First-principles data

An Al dopant on a Si site adjacent to interstitial F in alpha-quartz SiO2 (charge -1, spin 1/2, about C1 symmetry, nucleus: O with 1 Si at 1.70 Å and 1 Al at 1.83 Å, with the most spin) was studied in r2SCAN on HSE06 geometries, where its ¹⁷O quadrupole coupling constant equals -10.4 MHz and its spin density integrated over the atom's Voronoi cell equals 0.698 electrons.
Within r2SCAN molecular dynamics, one impact of a neutral 35 eV Ar atom on Si(100)-2×1 fully covered by Cl-Si-Si-Cl dimers (incident along the normal, on a line that passes 1.91 Å from Si 1.2 Å below the top and 0.14 Å from Si 2.5 Å below the top, slab at 0 K) (remark: not checked against measurements; the slab is thin for this impact; one trajectory, not a mean) is found to have a kinetic energy of the Si ejected from the back of 9.33 eV and an exit angle of the Si ejected from the back (from the normal) of 4 degrees.
Glide on (111) with slip vector 1/2[1-10] in cubic InSb (F-43m) (in the shuffle set, under 2% tensile biaxial strain in the plane) was studied in DFT (r2SCAN), where its modulus of the Burgers vector for this slip equals 4.728 Å.
Within transition-state theory on HSE06-D3(BJ)//r2SCAN+rVV10, the reaction O-H* + Hf(MeCp)2Me2 → O-Hf(MeCp)Me2* + MeCpH (Hf(MeCp)2Me2 = dimethylbis(methylcyclopentadienyl)hafnium) on a-HfO2 with an OH site density of 6.7 sites/nm² (1.19 nm² cell, gas at 10 Pa) (remark: r2SCAN+rVV10 missed its lab check on sticking probabilities; a lower path may exist; crowded by its periodic images; one patch of a glass that a learned potential made; with estimated vibrations) is found to have a log10 of the forward rate constant from the adsorbed state (s⁻¹) at 250 °C of -2.6.
An In atom (bonded to 5 O; 3.48 Å from the defect) at interstitial H (charge -1; as a hydroxyl; nearest metals Zn at 2.4 Å, Zn at 2.5 Å, In at 2.6 Å, Zn at 3.0 Å and Ga at 3.4 Å) in non-crystalline InGaZnO4 was studied in DFT (r2SCAN) (remark: such values missed their lab check, which had only other elements; a learned potential made the glass; metals trap two of the electrons, and in HSE06 such forms are almost never as stable as charge +1), where its indium-115 quadrupolar coupling C_Q equals 205 MHz and its asymmetry ηQ of the quadrupole coupling tensor equals 0.74.
Within r2SCAN+rVV10, an isolated slab with 8 metal-atom layers built from bulk P42/nmc Hf0.5Zr0.5O2 in the (112) orientation (indexed on a 3.6 × 3.6 × 5.2 Å cell, Hf and Zr in alternate planes, with 1 HF taken up on each face per 37 Å² cell) (remark: not checked against measurements; it may have no barrier to the lower form; sensitive to the arrangement of H; only metastable) is found to have an ECoN in cation layer 7 (numbered from the side with the higher vacuum level) of 6.1 and an ECoN in cation layer 8 (numbered from the side with the higher vacuum level) of 5.6.
Within r2SCAN+rVV10, La–Y co-doped polar o-phase Hf0.5Zr0.5O2 (Pca2_1) with La on 6.25% and Y on 6.25% of cation sites, compensated by vacancies on 3.12% of O sites (stress-free, one quasi-random Hf14Zr14La2Y2O62 cell, uniform polarization reversal with oxygen crossing the cation planes, through Pbcm) is found to have a mean anion displacement between the two polarization states, relative to the cations of 0.782 Å and an effective charge per anion over the polarisation reversal path of -2.00 e.
a regular O atom near the interface of amorphous HfO2 on amorphous In3GaZn2O8 (4.0 Å into the amorphous In3GaZn2O8 from interface 1, total charge +1, reaction: O-H → H on another O, sought towards the channel's middle) was studied in r2SCAN + harmonic transition-state theory (remark: one path at one site in one model; the products have a lower arrangement; only H's modes are counted, with one too many at the saddle; no tunnelling; not checked against measurements), where its hydrogen/deuterium rate ratio of the back reaction at 125 °C equals 2.0 and its hydrogen/deuterium rate ratio of the back reaction at 400 °C equals 1.5.
Within RPBE//rev-vdW-DF2, the cyclo[C(CC)CCC(CH3)(O)CHCH] surface species on ruthenium (10-11) (remark: the same calculation in rev-vdW-DF2 missed its lab check) is found to have a ΔEf (vs. CH4(g), H2O(g), H2(g)) of 12.68 eV.
Within r2SCAN+rVV10, Ge_Mo point defect in suspended monolayer 2H-MoS2 (remark: such values missed their lab check) is found to have a transition level ε(1+/0) measured from the VBM of 0.08 eV, a transition level ε(1+/0) measured down from the CBM of 1.69 eV, an ε(+1/0) vs. vacuum of -6.08 eV, a transition level ε(0/1-) measured from the VBM of 0.94 eV, a transition level ε(0/1-) measured down from the CBM of 0.83 eV and an ε(0/-1) vs. vacuum of -5.22 eV.
Within r2SCAN on r2SCAN+rVV10 geometries, an S atom (bonded to H and C, and to Al of the surface) of intact adsorbed EtSH on Al2O3 (amorphous, 7.2 surface OH per nm²) (coverage 0.90 per nm²) (remark: one small patch, and a learned potential made the glass; the surface is metastable, as it has a lower form) is found to have a Q_Bader of S (ground state) of -0.10 e, a Bader atomic charge q(S) in the core-hole final state, hole charge counted of -0.09 e and a core-hole-induced increase in the adsorbate's Bader electron count (overestimates CT) of 0.13.
Within transition-state theory on r2SCAN+rVV10, MoO2Cl2 adsorbed on a full inhibitor layer of (diethylamino)trimethylsilane (bound by SiMe3(NEt2) → C4H10N* + SiC3H9*; 1.3 per nm²) on clean Mo(110) surface (1.54 nm² cell, gas at 10 Pa) (remark: not checked against measurements; with estimated vibrations) is found to have a log₁₀ of the equilibrium fractional surface coverage of the undissociated molecule at 400 °C, reactions excluded of -4.2.